DFT results

| Crystal | Symmetry | Case | Theory | Remark | Result |
|---|---|---|---|---|---|
| Cl-terminated Si(001)-(2×1) | - | reaction GeH4(g) + Cl* → H* + GeH3Cl(g) (exchange with a surface group; the two bonds swap partners) at a surface Si atom, 2.36 nm² slab cell | rev-vdW-DF2//r2SCAN+rVV10 | not checked against measurements | activation barrier (from the adsorbed state) 1.50 eV; transition-state energy (relative to the separated reactants) 1.39 eV; reverse barrier (from the adsorbed products) 1.12 eV; overall barrier (largest rise from any state to a later one, desorption included) 1.50 eV |
| gas-phase dissociative electron attachment e⁻ + BMe(OMe) → BMe + OCH3⁻ | - | - | CCSD(T)//ωB97X-D3(BJ) | not checked against measurements | thermochemical threshold energy at 0 K 3.06 eV |
| intermediate in the aqueous cleavage of the Si-B bond of SiH2(OH)-BH3⁻ (a cluster model of boron-doped silicon) by water | - | 3 further explicit waters, in pure water, direct path with no adduct; at this point: with the bond whole | ωB97M-V/SMD//B3LYP-D4 | - | Si-B Wiberg bond order (bond to the leaving group) 0.27; intrinsic atomic orbital charge on the central Si 1.25 e; intrinsic atomic orbital charge on the leaving B -0.34 e |
| baddeleyite-type hafnium dioxide | - | C-for-O substitution (C_O), oxygen site having 3 hafnium neighbours, mean distance 2.08 Å, excess of spin-up over spin-down worth 1 μB at charge +5 and 0 μB at charge +4 | HISS | it has rearranged away from the named sites; one charge is never the lowest (negative U); this method missed its lab check | transition level above valence band (+5/+4) 1.95 eV; transition level below conduction band (+5/+4) 4.63 eV |
| aqueous [TeO(OH)5]⁻ | - | octahedral, singlet | ωB97M-V/SMD//B3LYP-D4 with no outer waters | - | Wiberg bond order from Te to oxo 0.93; lowest Wiberg bond order from Te to hydroxide 0.54; highest Wiberg bond order from Te to hydroxide 0.56 |
| hydroxylated monoclinic ZrO2(001), with 7.5 bridging OH per nm² | - | etch step *Zr + *OH + HBr(g) → *Zr-Br + H2O(g) (HBr turning OH into H2O), periodic slab with a lateral area of 1.07 nm² | r2SCAN+rVV10 | not checked against measurements; no saddle was found | activation barrier (from the start of the path) 0.00 eV; overall barrier (largest rise from any state to a later one, desorption included) 1.28 eV |
| dried amorphous SiO2 with 1.4 × 10¹⁴ free OH/cm² and strained, exposed surface Si | - | MoO2Cl2 adsorbed on a full inhibitor layer of (dimethylamino)trimethylsilane (bound by SiMe3(NMe2) → SiC3H9* + C2H6N*; 0.7 per nm²), lateral cell area: 1.45 nm² | transition-state theory on HSE06-D3(BJ)//r2SCAN+rVV10 | not checked against measurements; one patch of a glass that a learned potential made; the slab has a lower form; with estimated vibrations | Arrhenius activation energy of molecular desorption (400 °C) 0.88 eV; log10 of the rate constant of molecular desorption in s⁻¹ (250 °C) 8.0; log10 of the rate constant of molecular desorption in s⁻¹ (400 °C) 9.9; log10 of the rate constant of molecular desorption in s⁻¹ (550 °C) 11.0 |
| the gas-phase dissociative electron attachment e⁻ + Ta(O)Me2 → Ta(O)Me + CH3⁻ | - | - | ωB97M-V//ωB97X-D3(BJ) | not checked against measurements; spin-contaminated | thermochemical threshold energy at 0 K 3.32 eV |
| slab model of the monoclinic Hf0.5Zr0.5O2 (100) surface (P21/c, free-standing, 6 cation layers) | - | hafnium and zirconium occupying alternate planes, 2 HF added to each face of the 27 Å² cell | r2SCAN on r2SCAN+rVV10 geometries | not checked against measurements | surface energy (mean of both faces, relative to the crystal and free HF at 0 K) -0.8 J/m2; energy relative to the bulk monoclinic (P21/c) phase and free HF at 0 K -238.2 meV per cation; energy change from the bare film (per HF taken up, negative if favorable) -2.287 eV |
| Ag (elemental silver) | Fm-3m, #225 | interstitial F (F_i), at the global minimum of its migration energy profile | RPBE | a doubtful electronic state; the same calculation in PBEsol missed its lab check | relaxation volume 21.6 Å³ |
| clean NiSi(010) surface (indexed in Pnma with b as the shortest axis) | - | Cl atom (bonded to Si of the surface; one of 2 alike) of reacted TaCl5 (split into Cl3Ta (on Ni and Si) and 2 × Cl (on Si)), coverage 0.89 × 10¹⁴ cm⁻² | r2SCAN ΔSCF on r2SCAN+rVV10 geometries | not checked against measurements; the thin slab distorts; the surface is metastable, as it has a lower form; other products may be lower | core-level Cl 2p3/2 binding-energy shift (relative to Cl bonded to Ta in gaseous TaCl5, the mean over its unlike such atoms, after adding the adsorbate-free surface's work function) -2.63 eV; initial-state part of the Cl 2p3/2 shift (relative to Cl bonded to Ta in gaseous TaCl5, the mean over its unlike such atoms, after adding the adsorbate-free surface's work function) -0.64 eV; final-state (screening) part of the Cl 2p3/2 shift (relative to Cl bonded to Ta in gaseous TaCl5, the mean over its unlike such atoms, after adding the adsorbate-free surface's work function) -1.99 eV |
| Al3Y | P63/mmc, #194 | Al–vacancy pair on the Y sublattice | RPBE | the same calculation in r2SCAN missed its lab check on diffusion in compounds | migration barrier (in the basal plane) 2.91 eV; activation energy of diffusion, formation plus migration (in the basal plane, stoichiometric crystal at 300 °C) 5.82 eV; migration barrier (along c) 2.79 eV; activation energy of diffusion, formation plus migration (along c, stoichiometric crystal at 300 °C) 5.70 eV |
| the reaction Al(EtCp)Cl2* → AlCl2* + (EtCp)* on Al-terminated RuAl(100) | - | - | rev-vdW-DF2 | - | Al-C distance in the transition state (breaking bond) 2.85 Å; magnitude of the transition state's imaginary frequency (rigid slab) 68 cm-1; net Bader charge on the adsorbate in the transition state -0.77 e; zero-point correction to the forward barrier 0.03 eV |
| Pt6/Ir(111) | - | minimum-energy configuration found, non-reacted with the surface | RPBE | the same calculation in r2SCAN+rVV10 missed its lab check; a larger cell may hold a lower, longer shape | binding energy per atom against isolated adatoms (positive if bound) 0.37 eV; energy to detach one atom as an isolated adatom 0.75 eV; energy per atom relative to the bulk metal 0.23 eV; binding energy per atom against free atoms (positive if bound) 4.60 eV; energy to split into adsorbed clusters of 4 and 2 atoms 1.08 eV; energy to split into adsorbed clusters of 3 and 3 atoms 0.78 eV |
| amorphous In-Ga-Zn oxide (In:Ga:Zn = 3:1:2) | - | O atom (bonded to 3 In and 1 Zn; 3.76 Å from the defect) at an O vacancy holding two H (charge +2; as one H on metal and a hydroxyl; the missing O was bonded to 2 In and 1 Ga; nearest metals In at 2.1 Å, In at 2.4 Å, Ga at 2.4 Å, Ga at 3.2 Å and Zn at 3.5 Å) | r2SCAN meta-GGA | not checked against measurements; a learned potential made the glass; without the cell's charged background, about 0.2 eV higher per unit of positive charge; with the core hole its sign may differ | initial-state O 1s binding-energy shift (relative to its element's mean in the defect-free film) 0.20 eV; initial-state O 1s binding-energy shift (relative to the same atom without the defect) 0.17 eV |
| formation of MoO(NH2NH)(OH)Br2 from MoO2Br2 and N2H4 via gas-phase addition | - | - | ωB97X-D3(BJ) | - | H-N distance (broken bond, in the product) 4.06 Å; H-N Mayer bond order (broken bond, in the product) 0.00; Mo-N distance (new bond in the product) 1.96 Å; Mo-N Mayer bond order (new bond in the product) 1.53; H-O distance (new bond in the product) 0.97 Å; H-O Mayer bond order (new bond in the product) 0.93 |